[HISS] AgO₅Se₂ (space group P1̄): computed maximum bandgap in the neighbourhood of the Fermi energy = 2.745 eV, computed energy gap between occupied and unoccupied states = 0.000 eV
[GGA-PBEsol] Ag7Al3 (space group P1), neutral Al vacancy (site 3 of 3), 30-atom cell: mean density of states in a window of roughly ±0.4 eV centred on E_F = 0.286 states/eV per atom
[r²SCAN] ScHf2Zr4 (space group R-3m), (0001) surface, 17.9 Å film: mean density of states in a window of roughly ±0.2 eV centred on E_F = 1.088 states/eV per atom
[GGA-PBEsol] ordered NiZr₀.₂₅Ti₀.₇₅ (space group I4/mmm): magnetic moment per atom = 0.03 μB per atom
[v2-sregTM] Hf₂S₇SeZr₂ (space group Cm), 2D sheet, number of layers: 2: E_vac − E_CBM = 5.26 eV
[HSE12] Cl₂K (space group C2/m), (0 1 0) surface plane, t_film = 10.8 Å: valence band maximum below the vacuum level = 6.73 eV
[DFT-LDA] SiW (space group P4/nmm), Ge(Si), 1 in every 16 substituted (remark: doubtful: it includes the strain energy of another functional's geometry): ΔE_sub = 0.76 eV
[HSE] Ga₂NbO₁₀Sr₂Ta (space group P1̄): mean interatomic distance between niobium and its 6 nearest neighbouring atoms = 1.974 angstrom
[HSE03] As₂Cr₃Hf₃P (space group P6̄): mean density of states in a window of roughly ±0.4 eV centred on E_F = 0.551 states/eV per atom, excess enthalpy over a mechanical mixture of P6̄2m HfCrP and P6̄2m HfCrAs = 17.80 meV atom⁻¹
[GGA-PBEsol] Br₆LaRbTl₂ (space group R3), Cs(Rb), 1 in every 4 substituted: computed maximum bandgap in the neighbourhood of the Fermi energy = 3.286 eV, computed energy gap between occupied and unoccupied states = 3.286 eV
[PET-OMat-S (machine-learned potential)] Sc4Ir3Ag (space group R-3m): isotropic shear modulus μ (Hill approximation) = 45.06 GPa, E_VRH = 121.7 GPa, C11 = 206.0 GPa, C12 = 108.7 GPa, C13 = 92.25 GPa, C33 = 216.9 GPa
[r2SCAN+D3(BJ)] TiS2 (space group R3m), sheet, 2 layers: computed minimum vertical band gap = 1.070 eV
[DFT-LDA] Pd₆Sb₂Si (space group P6̄2m), (101̄0) surface plane, t_film = 18.1 Å: computed energy band gap = 0.00 eV
[GGA-PBEsol] Au₅In₉Sn (space group Cm), Zn(Au) (site 1 of 5), 1 in every 15 substituted: lattice parameter along the a axis = 8.055 angstrom, b lattice parameter = 4.639 angstrom, c-axis length = 19.02 angstrom, average nearest-neighbor distance at the 8-coordinate dopant site = 2.816 angstrom, change in average atomic volume = -0.058 %
[optB86b-vdW] Na2TiGeO5 (space group P4/nmm), Sb substituting for Ge, 1 in 4: total magnetic moment per cell = 0.999 Bohr magnetons, maximum atom-resolved spin moment = 0.175 Bohr magnetons
[GGA-PBEsol] Ge₂N₄Sn (space group R3m): isotropic shear modulus μ (Hill approximation) = 125.3 GPa, E_VRH = 312.4 GPa, C11 = 399.9 GPa, C12 = 125.0 GPa, C13 = 91.83 GPa, C33 = 431.1 GPa
[OFR2] PbSn₂Ti₃Zr₃ (space group P6̄2m): computed energy band gap = 0.00 eV
[WC] Ni2AuCu (space group P4mm), (110) surface, 3.8 Å film: computed energy band gap = 0.00 eV
[GGA-PBEsol] BW₃ (space group Cmcm), (0 1 0) surface plane, t_film = 13.8 Å: mean density of states in a window of roughly ±0.2 eV centred on E_F = 0.606 states/eV per atom
[r²SCAN] MgPdSi₂Sr (space group I4̄m2), neutral V(Pd), pure-element reservoirs, 25-atom supercell: energy of formation = 2.17 eV
[BLYP] chalcopyrite-type CuN₂P, Cr(P), 1 in every 8 substituted (remark: doubtful: it includes the strain energy of another functional's geometry): ΔE_sub = -1.19 eV
[SevenNet-l3i5 (machine-learned potential)] Ag₂BaSe₂SiTe₂ (space group C2) (remark: without LO-TO splitting): ω_max(Γ) = 393 cm⁻¹
[GGA-PBEsol] LaZnGa3 (space group I4mm), neutral Ga-on-Zn antisite, 25-atom cell: mean density of states in a window of roughly ±0.4 eV centred on E_F = 0.292 states/eV per atom
[MACE-MPA-0 (machine-learned potential)] Pd3Cu (space group P63/mmc): C44 = 32.43 GPa, VRH Poisson's ratio = 0.362, v_L (polycrystal) = 4.279 km/s, polycrystalline transverse sound velocity = 1.991 km/s, Debye temperature derived from elastic moduli = 272.2 K